First-principles data

Within rev-vdW-DF2//r2SCAN+rVV10, the reaction MoCl5 → MoCl5* (between the inhibitors) at a full inhibitor layer of methanethiol (bound by MeSH → CH3S* + ½ H2; 6.2 per nm²) on clean (100) surface of TiN (slab cell with a surface area of 1.78 nm²) (remark: not checked against measurements; the top may be a constrained point on the way into the layer) is found to have an E$_{TS}$ relative to the separated reactants of -0.79 eV.
Within ωB97M-V//r2SCAN+rVV10, the reaction [C2H2N3]* + Mo(CO)6 → [C2H2N3]Mo(CO)5* + CO at a full inhibitor layer of 1,2,4-triazole (bound by triazole + NH2* → C2H2N3* + NH3; 3.4 per nm²), less one molecule per cell, on a-Si$_3$N$_4$ slab terminated by NH$_2$ (4.3 nm⁻²) and NH (4.3 nm⁻²) (slab cell with a surface area of 1.16 nm²) (remark: not checked against measurements; its edge-sharing tetrahedra may be unusually reactive; one patch of a glass that a learned potential made; the slab has a lower form) is found to have an E$_{TS}$ relative to the separated reactants of 0.48 eV, a barrier height measured from the adsorbed state of 1.27 eV, a final-state energy with products adsorbed, relative to reactants at infinite separation of -0.42 eV and a ΔE$_{rxn}$ (separated reactants → separated products) of -0.12 eV.
The reaction O-H* + AlMe3 → O-AlMe2* + CH4 (AlMe3 = trimethylaluminium) at a full inhibitor layer of acetic acid (bound by AcOH + OH* → C2H3O2* + H2O; 5.4 per nm²), less one molecule per cell, on OH-terminated amorphous Al$_2$O$_3$ (7.2 OH nm⁻²) (slab cell with a surface area of 1.11 nm²) was studied in HSE06-D3(BJ)//r2SCAN+rVV10 (remark: not checked against measurements; an unconfirmed saddle; one patch of a glass that a learned potential made; the reference layer relaxed to a lower form; the slab has a lower form), where its E$_{TS}$ relative to the separated reactants equals -0.39 eV, its barrier height measured from the adsorbed state equals 1.08 eV and its E$_{TS}$(inhibited) − E$_{TS}$(uninhibited), each at its best site equals 1.06 eV.
The reaction O-H* + Hf(NMe2)4 → O-Hf(NMe2)3* + HNMe2 (Hf(NMe2)4 = tetrakis(dimethylamido)hafnium) at a full inhibitor layer of butylphosphonic acid (bound by BuPO3H2 + OH* → PC4H10O3* + H2O; 4.7 per nm²), less one molecule per cell, on OH-terminated amorphous Ta$_2$O$_5$ (4.7 OH nm⁻²) (slab cell with a surface area of 1.27 nm²) was studied in r2SCAN+rVV10 (remark: not checked against measurements; a lower path may exist; from a constrained structure, not a true saddle; one patch of a glass that a learned potential made; the reference layer relaxed to a lower form; the slab has a lower form), where its E$_{TS}$ relative to the separated reactants equals 3.82 eV and its barrier height measured from the adsorbed state equals 4.72 eV.
The reaction O-H* + Hf(NO3)4 → O-Hf(NO3)3* + HNO3 at a full inhibitor layer of (dimethylamino)trimethylsilane (bound by SiMe3(NMe2) + H* → SiC3H9* + C2H7N; 2.8 per nm²), less one molecule per cell, on OH-terminated amorphous SiO$_2$ (4.1 OH nm⁻²) (slab cell with a surface area of 1.45 nm²) was studied in HSE06-D3(BJ)//r2SCAN+rVV10 (remark: not checked against measurements; one patch of a glass that a learned potential made; the slab has a lower form), where its E$_{TS}$ relative to the separated reactants equals -0.46 eV, its barrier height measured from the adsorbed state equals 0.36 eV, its E$_{TS}$(inhibited) − E$_{TS}$(uninhibited), each at its best site equals -0.11 eV, its final-state energy with products adsorbed, relative to reactants at infinite separation equals -0.51 eV and its ΔE$_{rxn}$ (separated reactants → separated products) equals 0.17 eV.
Within PBE0-D3(BJ) on r2SCAN+rVV10 geometries, the reaction Si-CH3 + HCl → Si-Cl + CH4 of one molecule with one Si-CH3 bond in porous low-k organosilicate glass (SiCOH) with two methyl groups per three Si atoms (simulated as Si$_{27}$C$_{18}$O$_{45}$H$_{54}$) (one site picked for a low-lying product, d(Si–C) = 1.84 Å, attacked Si bound to 3 O + 1 C, leaving C to 3 H + 1 Si, ∠Si–C–X = 110°, 111°, 111°) (remark: barely checked against measurements; the glass is a bond-switching model; probably about 0.2 eV too low, to judge by coupled cluster on molecules) is found to have an E(TS) − E(free molecule) − E(empty glass) of 1.71 eV and an activation energy relative to the molecule's lowest-energy state next to the bond of 2.14 eV.
Within rev-vdW-DF2//r2SCAN+rVV10, the reaction O-H* + Hf(NMe2)4 → O-Hf(NMe2)3* + HNMe2 (Hf(NMe2)4 = tetrakis(dimethylamido)hafnium) at a full inhibitor layer of butylamine (bound by BuNH2 + OH* → C4H10N* + H2O; 4.2 per nm²), less one molecule per cell, on OH-terminated amorphous HfO$_2$ (6.7 OH nm⁻²) (slab cell with a surface area of 1.19 nm²) (remark: not checked against measurements; from a constrained structure, not a true saddle; one patch of a glass that a learned potential made; the top may be a constrained point on the way into the layer) is found to have an E$_{TS}$ relative to the separated reactants of -0.21 eV and an E$_{TS}$(inhibited) − E$_{TS}$(uninhibited), each at its best site of 1.46 eV.
Within optB88-vdW//r2SCAN+rVV10, the reaction MoCl5 → MoCl4* + Cl* at a full inhibitor layer of butanethiol (bound by BuSH → C4H9S* + ½ H2; 6.1 per nm²), less one molecule per cell, on clean Cu(111) surface (slab cell with a surface area of 1.48 nm²) (remark: not checked against measurements; includes a rearrangement of the surface; the inhibitors move aside, over an unknown barrier; the top may be a constrained point on the way into the layer) is found to have an E$_{TS}$ relative to the separated reactants of -1.00 eV and an E$_{TS}$(inhibited) − E$_{TS}$(uninhibited), each at its best site of 1.45 eV.
The reaction Mo(MeCp)(CO)2(NO) → Mo(MeCp)(CO)2* + NO* (Mo(MeCp)(CO)2(NO) = dicarbonyl(methylcyclopentadienyl)(nitrosyl)molybdenum) on clean Mo(110) surface (slab cell with a surface area of 1.12 nm²) was studied in rev-vdW-DF2//r2SCAN+rVV10 (remark: r2SCAN+rVV10 missed its lab check on barriers), where its E$_{TS}$ relative to the separated reactants equals -4.44 eV.
The reaction Hf(OtBu)4 → Hf(OtBu)3* + OtBu* (Hf(OtBu)4 = tetrakis(tert-butoxo)hafnium) at a full inhibitor layer of pyridine (bound by pyridine → pyridine*; 2.5 per nm²), less one molecule per cell, on clean Ru(0001) surface (slab cell with a surface area of 1.57 nm²) was studied in r2SCAN+rVV10 (remark: not checked against measurements; from a constrained structure, not a true saddle), where its E$_{TS}$ relative to the separated reactants equals -0.22 eV, its barrier height measured from the adsorbed state equals 0.93 eV and its E$_{TS}$(inhibited) − E$_{TS}$(uninhibited), each at its best site equals 2.22 eV.
Within HSE06-D3(BJ)//r2SCAN+rVV10, the reaction O-[C4H12NSi]* + TiCl4 → O-TiCl3* + [C4H12NSi]Cl* at a full inhibitor layer of bis(dimethylamino)dimethylsilane (bound by SiMe2(NMe2)2 + H* → SiC4H12N* + C2H7N; 2.0 per nm²) on OH-terminated amorphous TiO$_2$ (4.1 OH nm⁻²) (slab cell with a surface area of 1.46 nm²) (remark: not checked against measurements; one patch of a glass that a learned potential made) is found to have an E$_{TS}$ relative to the separated reactants of 0.19 eV, a barrier height measured from the adsorbed state of 0.96 eV and a final-state energy with products adsorbed, relative to reactants at infinite separation of -0.64 eV.
Within r2SCAN+rVV10, the reaction Si-Si + HF → Si-F + H-Si of one molecule with one Si-Si bond in a-Si:H with C_H = 10 at.% (simulation cell: H$_{12}$Si$_{108}$) (at one 2.49 Å bond selected for its low-energy transition state, attacked Si coordinated to 4 Si, leaving Si to 4 Si at 82°, 111° and 132° to that bond) (remark: barely checked against measurements; a learned potential made the glass; other bonds change too; some cells of the glass have a lower form; probably about 0.2 eV too low, to judge by coupled cluster on molecules; the highest of 2 saddles) is found to have an E(TS) − E(free molecule) − E(empty glass) of 0.58 eV.
Within optB88-vdW//r2SCAN+rVV10, the reaction Hf(NEtMe)4 → Hf(NEtMe)3* + NEtMe* (Hf(NEtMe)4 = tetrakis(ethylmethylamido)hafnium) at a full inhibitor layer of bis(dimethylamino)dimethylsilane (bound by SiMe2(NMe2)2 → SiC4H12N* + C2H6N*; 1.3 per nm²) on clean W(110) surface (slab cell with a surface area of 1.48 nm²) (remark: not checked against measurements; an unconfirmed saddle; the inhibitors move aside, over an unknown barrier; the top may be a constrained point on the way into the layer) is found to have an E$_{TS}$ relative to the separated reactants of 1.87 eV, a barrier height measured from the adsorbed state of 2.94 eV and an E$_{TS}$(inhibited) − E$_{TS}$(uninhibited), each at its best site of 4.55 eV.
The reaction OH* + aniline → NHPh* + H2O (surface group's replacement) on hydroxylated wurtzite ZnO(0001) (5.6 bridging OH nm⁻²) (lateral cell area of 1.08 nm²) was studied in HSE06-D3(BJ)//r2SCAN+rVV10 (remark: not checked against measurements; the polar slab has an unscreened field; the product isn't quite the equation's), where its E$_{TS}$ relative to separated reactants equals -1.39 eV and its activation energy of the reverse reaction starting from the adsorbed products equals 0.03 eV.
Within r2SCAN on r2SCAN+rVV10 geometries, the reaction Si-CH3 + HF → Si-F + CH4 of one molecule with one Si-CH3 bond in a-SiCN:H (39 at.% H, Si$_{36}$N$_{22}$C$_{28}$H$_{54}$) (single site chosen for a low-energy transition state: bond length 1.87 Å, Si under attack with 2 N and 2 C neighbors, departing C with 3 H and 1 Si neighbors and angles to the bond of 110°, 111° and 113°) (remark: barely checked against measurements; the glass is a bond-switching model; other bonds change too; probably about 0.2 eV too low, to judge by coupled cluster on molecules) is found to have an E(TS) − E(free molecule) − E(empty glass) of 1.16 eV and an activation energy relative to the molecule's lowest-energy state next to the bond of 1.78 eV.
Within r2SCAN+rVV10, the reaction [C5H7O2]* + HfCl4 → Cl* + [C5H7O2]HfCl3* at a full inhibitor layer of acetylacetone (enol) (bound by Hacac + OH* → C5H7O2* + H2O; 2.8 per nm²) on Cu2O(100) with 5.6 bridging OH per nm² (a model of copper's native oxide) (1.43 nm² cell) (remark: not checked against measurements; from a constrained structure, not a true saddle) is found to have an E$_{TS}$ relative to the separated reactants of -0.07 eV and a barrier height measured from the adsorbed state of 0.26 eV.